Task: estimate the revPBE result for CsCl-type RhY (-0.75% uniaxial deformation along [001]).
Answer: density of states within about 0.2 eV of the Fermi level 0.551 states/eV per atom, energy relative to the unstrained cell 0.098 meV/atom and uniaxial stress, positive in tension -0.425 GPa

Task: estimate the DFT-LDA result for Co$_4$MoNb [F$\bar{4}$3m] (+3% uniaxial deformation along [111]).
Answer: density of states within about 0.2 eV of the Fermi level 1.751 states/eV per atom

Task: estimate the vdW-DF result for a nanosheet of NbFeSe$_4$.
Answer: density of states within about 0.2 eV of the Fermi level 0.277 states/eV per atom

Q: What does DFT-LDA give for Re$_2$TiTa [P2/m] (-0.5% equibiaxial strain in (001))?
A: The density of states within about 0.2 eV of the Fermi level is 0.519 states/eV per atom.

Q: What does SCAN give for vanadium diboride (VB$_2$) [P6/mmm] (using the NbB$_2$ cell parameters)?
A: The density of states within about 0.2 eV of the Fermi level is 0.520 states/eV per atom and the mean Fermi velocity is 4.011 10⁵ m/s.

Q: What does LAK give for Ta3MoVC5 [R3m]?
A: The density of states within about 0.2 eV of the Fermi level is 0.423 states/eV per atom.

Q: What does DFT (PBE) give for bcc iridium (remark: doubtful)?
A: The density of states within about 0.2 eV of the Fermi level is 1.691 states/eV per atom and the mean Fermi velocity is 4.026 10⁵ m/s.

Task: estimate the vdW-DF result for Fe$_2$OSe [R$\bar{3}$m] (remark: not the ground state).
Answer: density of states within about 0.2 eV of the Fermi level 0.814 states/eV per atom, mean Fermi velocity 1.959 10⁵ m/s, spin polarisation near the Fermi level -40.69 % and largest spin moment on one atom 3.366 μB